First-principles data

HSE06 gives a complex of substitutional P on the N site and substitutional Fe on the Ga site in wurtzite gallium nitride (charge +1, spin 2, about C3v symmetry, nucleus: Ga with 4 N at 1.96 Å, 5.58 Å from the atom with the most spin) (remark: may be spin-contaminated; the isotropic part lacks core polarization) a ⁶⁹Ga principal hyperfine coupling constant (smallest in magnitude) of -1.51 MHz, a middle principal value of A(⁶⁹Ga) by magnitude of -1.73 MHz and a gallium-69 hyperfine parameter along the principal axis of strongest coupling of -1.73 MHz.